Calculated properties

At the r2SCAN+rVV10 level, perovskite SrZrO3:Al,F (1 Al_Zr + 1 F_O per 8 f.u.) (most stable configuration found, fully relaxed cell, P1 symmetry) (remark: not checked against measurements) shows a mean distance between strontium and its coordinating neighbours of 2.691 Å, a shortest bond distance involving strontium of 2.475 Å, an effective coordination number of Sr of 8.3, a maximum displacement of strontium atoms from their ideal sites of 0.19 Å, a mean distance between zirconium and its coordinating neighbours of 2.086 Å and a shortest bond distance involving zirconium of 1.982 Å. According to r2SCAN+rVV10, Bi-substituted SrHfO3 perovskite (2 Bi replacing Sr, 1 Sr vacancy, 8-f.u. cell) (lowest-energy configuration found, zero stress, space group Pm) (remark: not checked against measurements) has a mean distance between strontium and its coordinating neighbours of 2.675 Å, a shortest bond distance involving strontium of 2.487 Å, an effective coordination number of Sr of 8.3, a maximum displacement of strontium atoms from their ideal sites of 0.20 Å, a mean distance between bismuth and its coordinating neighbours of 2.362 Å and a shortest bond distance involving bismuth of 2.269 Å.